First-principles data

crystal, symmetry, functional, result
intermetallic V3AuCu, "I4mm, no. 107", PBEsol, "elastic stiffness c33 277.7 GPa; elastic stiffness c44 60.84 GPa; directionally averaged bare plasma frequency 3.723 eV; free-carrier plasma energy in the ab plane 3.997 eV; bare c-axis plasma frequency ω_p,c 3.105 eV; (ρλ)_avg over directions 10.43 10⁻¹⁶ Ω m²"
intermetallic WPt5, "P-62m, no. 189", r²SCAN, "elastic stiffness c33 450.4 GPa; elastic stiffness c44 41.27 GPa; ν_H 0.386; speed of sound (longitudinal, polycrystalline) 4.313 km/s; polycrystalline transverse sound velocity 1.857 km/s; Debye temperature from elastic wave velocities 251.9 K"
intermetallic Sc2AgGa3, "P3m1, no. 156", PBEsol, "elastic stiffness c33 132.0 GPa; elastic stiffness c44 66.48 GPa; directionally averaged bare plasma frequency 2.702 eV; free-carrier plasma energy in the ab plane 3.038 eV; bare c-axis plasma frequency ω_p,c 1.855 eV; (ρλ)_avg over directions 30.55 10⁻¹⁶ Ω m²"
intermetallic TiCu4Al3, "I4/mmm, no. 139", PBEsol, "elastic stiffness c33 139.1 GPa; elastic stiffness c44 68.30 GPa; ν_H 0.351; speed of sound (longitudinal, polycrystalline) 5.663 km/s; polycrystalline transverse sound velocity 2.711 km/s; Debye temperature from elastic wave velocities 384.5 K"
Br2SiY2, "R-3m, no. 166", LDA, elastic stiffness c33 41.25 GPa; elastic stiffness c44 11.96 GPa; ν_H 0.289
HfZrAsP, P-6m2, PBEsol, "elastic stiffness c33 246.8 GPa; elastic stiffness c44 134.5 GPa; ν_H 0.259; speed of sound (longitudinal, polycrystalline) 5.482 km/s; polycrystalline transverse sound velocity 3.129 km/s; Debye temperature from elastic wave velocities 391.0 K"
copper selenide Cu3Se2, "R32, no. 155", PBEsol, "elastic stiffness c33 109.7 GPa; elastic stiffness c44 20.71 GPa; directionally averaged bare plasma frequency 2.964 eV; free-carrier plasma energy in the ab plane 2.425 eV; bare c-axis plasma frequency ω_p,c 3.820 eV; (ρλ)_avg over directions 14.21 10⁻¹⁶ Ω m²"
intermetallic WNi3Ga2, "P4/mmm, no. 123", HSE06, "elastic stiffness c33 222.5 GPa; elastic stiffness c44 124.3 GPa; ν_H 0.348; speed of sound (longitudinal, polycrystalline) 5.140 km/s; polycrystalline transverse sound velocity 2.480 km/s; Debye temperature from elastic wave velocities 360.0 K"
C2GeHf4S, "P-6m2, no. 187", PBEsol, "elastic stiffness c33 319.8 GPa; elastic stiffness c44 143.0 GPa; ν_H 0.221; speed of sound (longitudinal, polycrystalline) 5.351 km/s; polycrystalline transverse sound velocity 3.201 km/s; Debye temperature from elastic wave velocities 427.5 K"
scandium nickel rhodium silicide ScNiRhSi2, "I-4m2, no. 119", HSE06, "elastic stiffness c33 301.4 GPa; elastic stiffness c44 84.50 GPa; ν_H 0.293; speed of sound (longitudinal, polycrystalline) 6.780 km/s; polycrystalline transverse sound velocity 3.667 km/s; Debye temperature from elastic wave velocities 500.6 K"
chalcopyrite As2BeGe, -, PBEsol, "elastic stiffness c33 129.7 GPa; elastic stiffness c44 64.90 GPa; ν_H 0.214; speed of sound (longitudinal, polycrystalline) 5.470 km/s; polycrystalline transverse sound velocity 3.299 km/s; Debye temperature from elastic wave velocities 402.5 K"
intermetallic BaScHg2Al2, "P-3m1, no. 164", BEEF-vdW, "elastic stiffness c33 74.07 GPa; elastic stiffness c44 26.48 GPa; ν_H 0.240; speed of sound (longitudinal, polycrystalline) 3.628 km/s; polycrystalline transverse sound velocity 2.122 km/s; Debye temperature from elastic wave velocities 236.6 K"
BaHPSr, "P63mc, no. 186", PBEsol, "elastic stiffness c33 48.69 GPa; elastic stiffness c44 19.88 GPa; ν_H 0.296; speed of sound (longitudinal, polycrystalline) 3.766 km/s; polycrystalline transverse sound velocity 2.026 km/s; Debye temperature from elastic wave velocities 222.9 K"
S3Se2Sn3Te, "P3m1, no. 156", r2SCAN+rVV10, elastic stiffness c33 28.23 GPa; elastic stiffness c44 8.51 GPa; ν_H 0.275
AsGeRu2Sr, "I4mm, no. 107", PBEsol, "elastic stiffness c33 118.1 GPa; elastic stiffness c44 60.50 GPa; ν_H 0.237; speed of sound (longitudinal, polycrystalline) 4.823 km/s; polycrystalline transverse sound velocity 2.831 km/s; Debye temperature from elastic wave velocities 352.4 K"
Mg2NiAl3, P63/mmc, PBEsol, "elastic stiffness c33 181.5 GPa; elastic stiffness c44 49.00 GPa; ν_H 0.257; speed of sound (longitudinal, polycrystalline) 6.894 km/s; polycrystalline transverse sound velocity 3.945 km/s; Debye temperature from elastic wave velocities 516.4 K"